{"compound": "ErH2 on top of 3C-SiC (100)", "method": "r²SCAN with HSE06 band edges", "remark": "this method failed its lab check; 4f levels left out", "Schottky barrier height for electrons [eV]": 0.41, "Schottky barrier height for holes [eV]": 1.82}
{"compound": "Ca on top of GaN (10-10)", "method": "r²SCAN with HSE06 band edges", "remark": "this method failed its lab check", "Schottky barrier height for electrons [eV]": 1.31, "Schottky barrier height for holes [eV]": 1.84}
{"compound": "Cmcm BaPd(010) on P-4m2 InGaSb2(001) [zincblende (100)]", "method": "r²SCAN+rVV10", "shortest interatomic distance across the interface [angstrom]": 2.45, "interface dipole potential [eV]": -2.22}
{"compound": "ZrAl3 on top of AlGaN2 (10-10)", "method": "r²SCAN with HSE06 band edges", "remark": "this method failed its lab check", "Schottky barrier height for electrons [eV]": 1.93, "Schottky barrier height for holes [eV]": 2.25}
{"compound": "Zr2Ag on top of AlN (10-10)", "method": "r2SCAN", "interfacial energy [J/m2]": 1.43}
{"compound": "amorphous HfN0.19O1.71 on top of monolayer WS2", "method": "dielectric-dependent PBE0", "remark": "a learned potential made the glass; this method failed its lab check", "calculated band gap of the dielectric [eV]": 5.295}
{"compound": "amorphous Ga0.5Hf0.5O1.5N0.17 on top of GaN", "method": "dielectric-dependent PBE0", "remark": "a learned potential made the glass", "calculated band gap of the dielectric [eV]": 5.041}
{"compound": "tetragonal BaNb4O6 (001) on a cubic LaN (100) substrate", "method": "r²SCAN+rVV10", "remark": "this method failed a lab check: work of separation", "work of separation [J/m2]": 1.52}
{"compound": "ZrC (001) with a Ru (0001) overlayer", "method": "r²SCAN+rVV10", "work of separation [J/m2]": 3.42, "work of adhesion (lesser of the work of separation and twice the metal surface energy) [J/m2]": 3.42, "θc [deg]": 87, "vertical distance across the interface [angstrom]": 1.56}
{"compound": "trigonal Sb2Te (0001) on a tetragonal Ca2ZnN2 (001) substrate", "method": "r²SCAN+rVV10", "shortest interatomic distance across the interface [angstrom]": 3.20, "interface dipole potential [eV]": 1.99}
{"compound": "B occupying the Si site at the SiO2/Si(001) boundary, rough model", "system": "incorporated dose: 1.69x10^14 at/cm2", "method": "r2SCAN", "remark": "a nearly equal site gives another shift; an idealized interface; this method failed its lab check", "segregation energy relative to bulk silicon [eV]": -0.02}
{"compound": "amorphous NbN0.65O1.52 on top of 4H-SiC", "method": "r²SCAN with hybrid band edges", "remark": "a learned potential made the glass; this method failed a lab check: barrier for electrons", "conduction-band offset ΔEc (NbN0.65O1.52 relative to 4H-SiC) [eV]": -0.576}
{"compound": "crystalline TiWC2 gate on amorphous HfO2", "method": "r2SCAN", "remark": "a learned potential made the glass; this method failed its lab check", "effective work function [eV]": 4.287}
{"compound": "ZnO/Mg0.0625Cd0.125Zn0.8125O on GaN(10−10)", "method": "HSE06 + spin-orbit coupling", "barrier height for electrons going from ZnO to Mg0.0625Cd0.125Zn0.8125O [eV]": -0.205, "calculated energy gap of ZnO [eV]": 2.475, "calculated energy gap of Mg0.0625Cd0.125Zn0.8125O [eV]": 2.235}
{"compound": "Sr-terminated SrHfO3 (010) with a Zr (0001) overlayer", "method": "r²SCAN+rVV10", "vertical distance across the interface [angstrom]": 2.54}
{"compound": "Pt on top of BP (110)", "method": "r²SCAN with HSE06 band edges", "remark": "this method failed a lab check: a barrier's change between two contacts on one III–V crystal; this method failed a lab check: a barrier's change between two nitrides or other such compounds on Si or Ge", "Schottky barrier height for electrons [eV]": 1.24, "Schottky barrier height for holes [eV]": 0.70}
{"compound": "PbSn0.25Hf0.75O3/BiLu0.75In0.25O3 heterostructure on SrSnO3(001)", "method": "a dielectric-dependent hybrid + spin-orbit coupling", "barrier height for holes going from PbSn0.25Hf0.75O3 to BiLu0.75In0.25O3 [eV]": -0.271, "calculated energy gap of PbSn0.25Hf0.75O3 [eV]": 3.119, "calculated energy gap of BiLu0.75In0.25O3 [eV]": 3.632}
{"compound": "trigonal HfS2 (0001) with an InSe (0001) (P-6m2) overlayer", "method": "r²SCAN+rVV10 with HSE06 band edges", "barrier height for holes going from InSe to HfS2 [eV]": 1.06, "barrier height for electrons going from HfS2 to InSe [eV]": 0.32}
{"compound": "Pb3Zr gate on amorphous ZrO2", "method": "r²SCAN with HSE06 band edges", "remark": "a learned potential made the glass; doubtful", "Schottky barrier height for holes [eV]": 4.03}
{"compound": "Pt3Sn(111) on RuB2(110) (ruthenium diboride structure)", "method": "r²SCAN+rVV10", "work of separation [J/m2]": 3.38, "work of adhesion (lesser of the work of separation and twice the metal surface energy) [J/m2]": 3.38, "θc [deg]": 12, "vertical distance across the interface [angstrom]": 1.87}
{"compound": "HfSi on top of ZnO (0001)", "method": "r2SCAN", "interfacial energy [J/m2]": -2.08}
{"compound": "V3Ge on top of Ge (110)", "method": "r²SCAN with HSE06 band edges", "Schottky barrier height for electrons [eV]": 0.56, "Schottky barrier height for holes [eV]": 0.09}
{"compound": "ZrS2 on WSe2", "method": "r²SCAN+rVV10", "E_bind [meV/Å²]": 15.66, "d_interlayer [angstrom]": 3.374, "interface dipole energy [eV]": 0.125}
{"compound": "ZrW2 on top of AlGaN2 (0001)", "method": "r2SCAN", "interfacial energy [J/m2]": -0.47}
{"compound": "MgS/Mg0.25Zn0.75Se heterostructure on GaAs(110)", "method": "HSE06 + spin-orbit coupling", "barrier height for electrons going from MgS to Mg0.25Zn0.75Se [eV]": -0.515, "barrier height for holes going from MgS to Mg0.25Zn0.75Se [eV]": -1.467, "calculated energy gap of MgS [eV]": 4.532, "calculated energy gap of Mg0.25Zn0.75Se [eV]": 2.550}
{"compound": "Bi(0001) on BN(0001) (layered boron nitride structure)", "method": "r²SCAN+rVV10", "remark": "this method failed its lab check", "work of separation [J/m2]": 0.27, "work of adhesion (lesser of the work of separation and twice the metal surface energy) [J/m2]": 0.27, "θc [deg]": 98}
{"compound": "Tm on GaAs(110)", "method": "r2SCAN", "interfacial energy [J/m2]": -3.34}
{"compound": "Na2O (111) with an Os (0001) overlayer", "method": "r²SCAN+rVV10", "remark": "this method failed a lab check: a work of adhesion's change between two substrates", "work of separation [J/m2]": 0.70, "work of adhesion (lesser of the work of separation and twice the metal surface energy) [J/m2]": 0.70, "θc [deg]": 144}
{"compound": "Si-terminated La2SiO5 (010) with a Mo (110) overlayer", "method": "r²SCAN+rVV10", "remark": "this method failed a lab check: a work of adhesion's change between two substrates", "work of separation [J/m2]": 1.35, "work of adhesion (lesser of the work of separation and twice the metal surface energy) [J/m2]": 1.35, "θc [deg]": 127}
{"compound": "MoSi2 on top of Si (100), with As segregation", "method": "r2SCAN", "interfacial energy [J/m2]": 1.64}
{"compound": "cubic RuAl (111) on a rhombohedral YOF (0001) substrate", "method": "r²SCAN+rVV10", "remark": "this method failed a lab check: work of separation", "work of separation [J/m2]": 0.65}
{"compound": "Im-3m Ta(110) on Cmc21 Mg2PN3(100)", "method": "r²SCAN+rVV10", "shortest interatomic distance across the interface [angstrom]": 2.19, "interface dipole potential [eV]": 3.19}